First-principles data

SnBa3N [P63/mmc, hexagonal]
functional: r2SCAN+rVV10
interband ε2 (0.5 eV): 18
interband ε2 (0.75 eV): 5.1
interband ε2 (1 eV): 2.2
interband ε2 (1.25 eV): 2.4
interband ε2 (1.5 eV): 6.2
interband ε2 (2 eV): 8.7

Ga3Rh2Sr2 [C2/m, monoclinic]
functional: r²SCAN
interband ε2 (0.5 eV): 57
interband ε2 (0.75 eV): 51
interband ε2 (1 eV): 30
interband ε2 (1.25 eV): 24
interband ε2 (1.5 eV): 16
interband ε2 (2 eV): 11

ScYLa2S4 [P2/m, monoclinic]
functional: r²SCAN
interband ε2 (3 eV): 1.8
interband ε2 (5 eV): 5.3

PtNd [Cmcm, orthorhombic]
functional: r²SCAN
interband ε2 (0.5 eV): 32
interband ε2 (0.75 eV): 26
interband ε2 (1 eV): 14
interband ε2 (1.25 eV): 11
interband ε2 (1.5 eV): 10
interband ε2 (2 eV): 13

ordered Sc2In0.5Al0.5N [P-6m2, hexagonal]
functional: r²SCAN
interband ε2 (0.5 eV): 33
interband ε2 (0.75 eV): 30
interband ε2 (1 eV): 13
interband ε2 (1.25 eV): 12
interband ε2 (1.5 eV): 12
interband ε2 (2 eV): 12

In4SnBi [Pmmn]
functional: r²SCAN
interband ε2 (3 eV): 8.3
interband ε2 (5 eV): 1.9

ScPt2O6 [P-31m, trigonal]
functional: r²SCAN
interband ε2 (0.5 eV): 7.3
interband ε2 (0.75 eV): 6.1
interband ε2 (1 eV): 3.3
interband ε2 (1.25 eV): 0.63
interband ε2 (1.5 eV): 0.93
interband ε2 (2 eV): 0.73

AuPt2Ca2 [Immm, orthorhombic]
functional: r²SCAN
interband ε2 (0.5 eV): 21
interband ε2 (0.75 eV): 22
interband ε2 (1 eV): 29
interband ε2 (1.25 eV): 21
interband ε2 (1.5 eV): 19
interband ε2 (2 eV): 11

Ga3ZnAg3 [P63/m, hexagonal]
functional: r²SCAN
interband ε2 (3 eV): 8.5
interband ε2 (5 eV): 2.7

InCuHf2 [I4/mmm, tetragonal]
functional: r²SCAN
interband ε2 (0.5 eV): 67
interband ε2 (0.75 eV): 52
interband ε2 (1 eV): 43
interband ε2 (1.25 eV): 29
interband ε2 (1.5 eV): 20
interband ε2 (2 eV): 19

Bi2RhNi [P-3m1, trigonal]
functional: r²SCAN
interband ε2 (3 eV): 17
interband ε2 (5 eV): 6.5

AuCuPtSc [I-4m2, tetragonal]
functional: r²SCAN
interband ε2 (0.5 eV): 0.91
interband ε2 (0.75 eV): 9.3
interband ε2 (1 eV): 15
interband ε2 (1.25 eV): 25
interband ε2 (1.5 eV): 30
interband ε2 (2 eV): 27

Rh5MoMg4 [P4/mmm, tetragonal]
functional: r²SCAN
interband ε2 (0.5 eV): 82
interband ε2 (0.75 eV): 38
interband ε2 (1 eV): 27
interband ε2 (1.25 eV): 28
interband ε2 (1.5 eV): 24
interband ε2 (2 eV): 18

Pt2Rh3Ru4 [C2/m, monoclinic]
functional: r²SCAN
interband ε2 (3 eV): 18
interband ε2 (5 eV): 4.3

AgPt5 [P4/mmm, tetragonal]
functional: r²SCAN
interband ε2 (0.5 eV): 162
interband ε2 (0.75 eV): 87
interband ε2 (1 eV): 53
interband ε2 (1.25 eV): 41
interband ε2 (1.5 eV): 32
interband ε2 (2 eV): 20

Ti5PdPt2 [P-4m2]
functional: r²SCAN
interband ε2 (0.5 eV): 86
interband ε2 (0.75 eV): 63
interband ε2 (1 eV): 51
interband ε2 (1.25 eV): 42
interband ε2 (1.5 eV): 35
interband ε2 (2 eV): 20